First-principles data

Calculations on BaCaZn2Ag2 in P-3m1 with PET-OMAD-S (machine-learned potential) yield a lowest zone-center optical phonon frequency (negative if imaginary) of 58.33 cm^-1.